First-principles data

Crystal	System	Theory	Mean Ru-H bond length between added atoms and the substrate [Å]
H* on hcp Ru(10-10), one adsorbate per cell	cut with its top layer 0.78 Å above the next, 92 Å² surface cell	r2SCAN	1.91